Simulation summary

crystal	symmetry	functional	ΔEf [eV atom⁻¹]
ScZrNO2	Imma	SCAN	-2.89